Computed values

crystal  space group  system  method  remark  result
rutile SnO2  P42/mnm  Au on Sn's site, charge -1, spin 1, about D2h symmetry, nucleus: O with 3 Sn at 2.04 to 2.08 Å, 4.7 Å from the atom with the most spin, mean of 2 alike  PBEsol on HSE06 geometries  the ground state is unsure  ¹⁷O isotropic hyperfine coupling constant -13.3 MHz; axial component of the ¹⁷O hyperfine tensor, (A∥ − A$_{iso}$)/2 -1.27 MHz; C$_Q$(¹⁷O) 6.43 MHz; spin-up minus spin-down electron count in the atom's Voronoi cell 0.018 electrons
3-atom Sb cluster on the clean buckled-dimer Si(100)-p(2×2) surface  -  lowest-energy geometry found, no chemical reaction with the support  rev-vdW-DF2  the same calculation in r2SCAN+rVV10 missed its lab check  E$_b$ = (E$_{slab}$ + n E$_{atom}$ − E$_{cluster}$/slab)/n 3.35 eV
OH-terminated monoclinic HfO$_2$(001) (7.6 bridging OH nm⁻²)  -  band of the O-H stretch of OH bonded to two Hf (one mode per cell) at the reacting site before the step O-H* + O-HfCl3* → (O)2HfCl2* + HCl (earlier: HfCl4 binds at O-H and loses Cl as HCl; one surface proton had also moved), A$_{cell}$ = 1.1 nm²  r2SCAN+rVV10  such values missed their lab check in r2SCAN+rVV10  band position (harmonic approximation) 3823 cm⁻¹; Morse-estimated fundamental ν$_{01}$ 3636 cm⁻¹; harmonic vibrational frequency upon H-to-D isotopic substitution 2784 cm⁻¹
Al(C$_2$H$_5$)$_3$ on Al/Co-terminated CoAl(110) with 4.4 preadsorbed C$_2$H$_5$ per nm²  -  lateral cell area: 0.91 nm²  rev-vdW-DF2  this method missed its lab check on clean surfaces; an adsorbed state may be short-lived; it may split as it lands  adsorption energy E$_{ads}$ (negative = bound) -0.70 eV
Mn on the Ni sublattice at the coincidence-matched interface of Si-terminated NiSi$_2$(111) and Ti-terminated TiN(111)  -  optimal segregation site, A = 0.88 nm² per solute, coincidence lattice of 7:12 surface meshes, azimuthal rotation 10.9°, TiN strained by -2.8% and -2.8%  r2SCAN meta-GGA  an idealized interface, with no sites tried inside the TiN  minimum Mn-Si distance from the solute 2.28 angstrom; minimum Mn-Ti distance from the solute 3.08 angstrom; Bader charge of the Mn solute -0.45 e; Hirshfeld-partitioned magnetic moment of solute Mn 0.52 μ_B; V$_{Voronoi}$ of the Mn solute 11.7 Å^3
H$_3$PO$_4$-mediated aqueous Si–O bond hydrolysis in the Si(OH)$_3$-OSi(NH$_2$)$_3$ cluster model of SiO_xN_y  -  microsolvated by 3 extra waters, 1 mol/L etchant, associative route  r2SCAN-D4/SMD//B3LYP-D4  this method missed its lab check; the change with temperature is unreliable  common logarithm of the transition-state theory (TST) rate per bond per second in 1 molar etchant at 80 °C 0.1; common logarithm of the transition-state theory (TST) rate per bond per second in 1 molar etchant at 160 °C 2.4
Ti on the Si site at the (101) twin boundary in MnP-type NiSi  -  1.98 at/nm² of solute  r2SCAN + Landauer transport  this method missed its lab check on pure metals' clean boundaries; a lower structure may exist; may not be converged  added area-specific resistance vs. the undoped boundary 0.45 fΩ m²; specific resistance 2.13 fΩ m²; electron reflection coefficient R (mean) 57.1 %; Landauer conductance per unit cross-sectional area 0.2684 ×10¹⁵ S/m²
unsupported ultrathin film of alpha-phase Al$_2$O$_3$ (corundum, R-3c) consisting of 8 cation layers parallel to (01-12)  -  Miller-indexed on a 4.8 × 4.8 × 13.0 Å cell, 2×2 surface supercell, no adsorbates, 1 La replacing Al per 97 Å² cell in the first subsurface cation layer  r2SCAN+rVV10  not checked against measurements  average effective coordination number (ECN) of lanthanum atoms 6.2; average bond length d$_{avg}$ at the La site 2.324 angstrom; mean net atomic charge of La from Bader analysis 2.04 e; average change in bond vectors far from the dopants 0.01 angstrom
a single Re adatom on monolayer MoTe2  -  -  r2SCAN+rVV10  this method missed its lab check on barriers; the adatom is metastable, as it's lower once it enters or rearranges the surface; it may sink or react before it hops; assumes that the spin changes freely along the path  adatom migration barrier for hopping in the most favorable direction 0.680 eV
polar Pca2₁ phase of ZrO$_2$ with 6.25 cat.% Ba and compensating vacancies on 3.12% of O sites  -  ε$_{xx}$ = ε$_{yy}$ = +2% referred to the polar phase's (111) plane, this phase's own lowest-energy orientation, one SQS realization, Zr$_{30}$Ba$_2$O$_{62}$  DFT-LDA  not checked against measurements; the best-oriented polar phase is strongly distorted  minimum pseudocubic lattice parameter 5.057 angstrom; intermediate pseudocubic lattice parameter 5.130 angstrom; maximum pseudocubic lattice parameter 5.235 angstrom
the reactant complex of the gas-phase ligand exchange SiH2ClCH3 + Al(CH3)3 → SiH2(CH3)2 + Al(CH3)2Cl  -  singlet  ωB97X-D3(BJ)  -  d(Si–Cl) for the bond broken by the reaction 2.10 angstrom; Si-Cl Mayer bond order (bond broken by the reaction) 0.97; d(Al–C) for the bond broken by the reaction 1.97 angstrom; Al-C Mayer bond order (bond broken by the reaction) 1.03; r(Si–C) for the bond made in the reaction 3.66 angstrom; Mayer bond order of the Si–C bond formed in the reaction 0.00
PbF$_2$(111) in the β phase  -  reaction Pb* + 2 F* + PMe3(g) → Pb vacancy + PbF2(PMe3)(g) at a top Pb atom (originally bonded to 7 F), A = 1.35 nm² per surface cell  RPBE//r2SCAN+rVV10  not checked against measurements; the vacancy's form may be peculiar to r2SCAN+rVV10  overall reaction energy, normalized per atom removed 2.34 eV
water-induced Ge–O bond scission in aqueous Ge(OH)-OGeOH (a molecular model of GeO)  -  associative pathway in pure water, 3 extra explicit H2O  LC-ωPBE-D3(BJ)/SMD//B3LYP-D4  this method missed its lab check; no saddle was found, so a constrained structure stands in for it  ΔG‡(TS1) vs. separated reactants (Ge–O formation, 25 °C) 22.2 kJ mol⁻¹
pristine titanium (0001) substrate  -  surface Ti atom (bonded to H and 9 Ti, and to 2 O of the adsorbate; 0.1 Å below the adsorbate-free surface's top heavy atom) beside reacted HCOOH (split into CHO2 (on Ti) and H (on Ti)), at a coverage of 0.84/nm²  RPBE ΔSCF on r2SCAN+rVV10 geometries  its lab check passed, but had no case like this; other products may be lower  Ti 2p3/2 core-level binding energy relative to E$_F$ (calibrated against one experimental peak) 453.92 eV; Ti 2p3/2 BE shift from the substrate signal 0.18 eV
theta-alumina  -  F–H defect pair (F$_{\mathrm{O}}$–H$_{\mathrm{i}}$), charge +1, spin 1/2, on the O site with 3 Al at a mean 1.83 Å, about C1 symmetry, nucleus: O with 3 Al at 1.77 to 1.87 Å, 2.28 Å from the atom with the most spin  HSE06 hybrid DFT  this charge is never the stable one  ¹⁷O isotropic hyperfine coupling constant -34.3 MHz; axial component of the ¹⁷O hyperfine tensor, (A∥ − A$_{iso}$)/2 -6.17 MHz; C$_Q$(¹⁷O) 3.31 MHz; η$_Q$ 0.16; spin-up minus spin-down electron count in the atom's Voronoi cell 0.035 electrons; s-projected spin magnetization within the atom's PAW sphere 0.004 electrons
the reaction AlCpI2* → AlCpI* + I* on Al/Rh-terminated RhAl(110)  -  -  harmonic transition-state theory on RPBE//rev-vdW-DF2  -  log₁₀ of the surface reaction probability per collision from the gas phase at 300 °C -0.1
SiH$_2$ adsorbed on Ru/Si-terminated CsCl-type RuSi(110) precovered with 15.4 F per nm²  -  lateral cell area: 0.97 nm²  RPBE//rev-vdW-DF2  the same calculation in rev-vdW-DF2 missed its lab check on clean surfaces; the surface itself rearranges; the layer rearranges into a lower form than its reference; the search may have missed a lower arrangement of the layer; may include a further rebuilding of the surface; the layer is metastable  energy of formation from SiH$_4$(g) and H$_2$(g) 0.87 eV; coverage-induced change in adsorption energy from the clean surface (positive if weaker) 1.27 eV
polar Pca2₁ phase of Hf$_{0.5}$Zr$_{0.5}$O$_2$ with 6.25 cat.% Mg and compensating vacancies on 3.12% of O sites  -  0% biaxially strained (111) film, disorder represented by a single Hf$_{15}$Zr$_{15}$Mg$_2$O$_{62}$ SQS, concerted polarization flip, polar and spacer layers exchanging roles  r2SCAN+rVV10  -  mean distance moved by the anions relative to the cations 0.491 angstrom; path-averaged effective charge of an anion -1.97 e
YAl3N4  Cm  Rh on Y's site, an ordered alloy, in the growth that favours it most, with chemical potentials relative to the elements of -0.1 eV for Rh and -2.89 eV for Y  r2SCAN with HSE06 band edges  the host itself is unstable; the chemical potentials are unsure; an unsure finite-size correction; not checked against measurements  formation energy (charge +4, Fermi level at VBM) -0.33 eV; formation energy (charge +3, Fermi level at VBM) -1.04 eV; formation energy (charge -3, Fermi level at VBM) 11.72 eV
near-interfacial H_i defect in an a-Y$_2$O$_3$/a-SiO$_2$ stack  -  d = 3.9 Å from interface 1 into a-SiO$_2$, bonding: 1 O (q = +1), 1 Si (q = -1)  HSE06 hybrid DFT  one site in one model; a metastable level; its depth differs with its charge; this method missed its lab check  thermodynamic transition level ε(0/-1) relative to the valence band maximum of amorphous Y$_2$O$_3$ 2.25 eV; (0/-1) charge transition level below the CBM of amorphous Y$_2$O$_3$ 2.91 eV; thermodynamic transition level ε(0/-1) relative to the valence band maximum of amorphous SiO$_2$ 3.67 eV; (0/-1) charge transition level below the CBM of amorphous SiO$_2$ 3.80 eV
hexagonal Ta$_2$AlC  P6$_3$/mmc, hexagonal  Na-for-Ta substitution (Na$_{\mathrm{Ta}}$)  r2SCAN meta-GGA  not checked against measurements  Na impurity formation energy, referenced to bulk Na and bulk Ta 2.99 eV
surface reaction HCOOH* → HCOO* + H* on the (211) face of iridium at an initial methylcyclopentadienyl (MeCp) coverage of 1.6 nm⁻²  -  lateral cell area: 1.82 nm²  harmonic transition-state theory on rev-vdW-DF2  this method missed its lab check on clean surfaces' barriers; any barrier to entering the layer is left out  log10 of the unblocked reaction probability per gas-surface encounter at 300 °C (no blocking by the layer) 0.0
IrSi  Pnma  Au migration by the vacancy mechanism, on Ir's site, paired with a vacancy of Ir, axes b < a < c  PBEsol on r2SCAN geometries  the same calculation in r2SCAN missed its lab check; an upper bound  activation energy of diffusion at a fixed vacancy concentration 3.16 eV
zinc interstitial in amorphous Ru$_{50}$Zr$_{50}$  -  inserted into the largest voids, then relaxed, average over sites  r2SCAN meta-GGA  a learned potential made the glass  Bader effective charge of Zn at its stable site, positive for electron loss -0.50 e; volume of the Bader basin of Zn at its resting site 16.1 Å^3; magnetic moment of Zn at its equilibrium site 0 μ_B; relaxed NN distance around Zn 2.52 angstrom
Cu substituting for Co at the coincidence interface of B20 CoSi(001) with Ta-terminated WC-type TaN(0001)  -  one solute atom per 1.54 nm², matched at 8:21 surface cells, rotated by 0°, TaN strained by -0.5% and -1.5%  r2SCAN meta-GGA  not checked against measurements; an idealized interface, with no sites tried inside the TaN; r2SCAN probably overstates its magnetism; the host has moments that may be an artifact; the interface was relaxed in a higher electronic state; the conductor would break within itself first  energy to move a solute from a substitutional site in bulk CoSi to the CoSi fracture surface (negative if bound) -0.93 eV
BCl$_3$ on a fluorinated monoclinic ZrO$_2$(001) slab with 7.5 F in bridging sites per nm²  -  associative (non-dissociative) adsorption at 0.93 nm⁻²  r2SCAN+rVV10  partly dissociated, with a bond stretched by over 18%  shortest bond length between an Cl atom of the adsorbate and an Zr atom of the surface 2.59 angstrom; shortest bond length between an B atom of the adsorbate and an O atom of the surface 1.45 angstrom; maximum change in B–Cl bond length upon adsorption 0.354 angstrom
wurtzite gallium nitride  -  Mn–vacancy defect pair (Mn$_{\mathrm{Ga}}$–V$_{\mathrm{Ga}}$), charge +2, spin 5/2, about Cs symmetry, nucleus: Ga with 4 N at 1.93 to 1.94 Å, 4.53 Å from the atom with the most spin, mean of 2 alike  HSE06 hybrid DFT  a state with opposed spins is lower; the ground state is unsure; the isotropic part lacks core polarization  gallium-69 hyperfine parameter along the principal axis of weakest coupling -20.9 MHz; gallium-69 hyperfine parameter along the principal axis of second-strongest coupling -21.1 MHz; ⁶⁹Ga principal hyperfine coupling constant (largest in magnitude) -21.5 MHz
reaction Ta((CH3)3CN)(N(CH3)2)2(NH)* + H* → Ta((CH3)3CN)(N(CH3)2)(NH)* + HN(CH3)2* on N-terminated ε-TaN(10-11)  -  -  r2SCAN+rVV10//rev-vdW-DF2  this method puts whole depositions too far uphill  ΔE$_{rxn}$ (species adsorbed separately) -0.42 eV
rocksalt lead selenide  -  Zn interstitial (Zn$_{\mathrm{i}}$), using elemental reference phases for the atomic chemical potentials  r2SCAN+rVV10 with HSE06 band edges  a lower state may be missing; not checked against measurements  defect formation energy with E$_F$ halfway between the VBM and CBM 0.53 eV; energetically most favorable charge state, Fermi level halfway between VBM and CBM 2 e
amorphous InGaZnO_x (In/Ga/Zn molar ratio 2/1/2)  -  In atom (bonded to 6 O; 3.91 Å from the defect) at an O vacancy holding two H (charge 0; as two H on metals; the missing O was bonded to 2 In and 1 Zn; nearest metals Zn at 2.0 Å, In at 2.1 Å, Zn at 2.9 Å, In at 3.1 Å and Zn at 3.4 Å)  r2SCAN meta-GGA  such values missed their lab check, which had only other elements; a learned potential made the glass; includes a lasting rearrangement of the glass  ¹¹⁵In quadrupole coupling C_Q (eQV_zz/h) 334 MHz; asymmetry parameter η of the electric field gradient tensor 0.44
gas-phase DEA channel ZrCl$_3$(O$_2$CH) + e⁻ → ZrCl$_3$⁻ + O$_2$CH  -  -  CCSD(T)//ωB97X-D3(BJ)  not checked against measurements; a ground state's spin is unsure  0 K thermochemical threshold energy 4.00 eV
β-gallium oxide  -  Al–Mg defect pair (Al$_{\mathrm{Ga}}$–Mg$_{\mathrm{Ga}}$), lowest-energy configuration for each charge state  HSEsol  not checked against measurements  E(0/-) - E$_{VBM}$ 0.75 eV; pressure derivative of the (0/-1) level position above the valence-band maximum -5 meV/GPa; pressure dependence of the (0/-1) level depth below E$_C$, d(E$_C$ − E$_T$)/dP 49 meV/GPa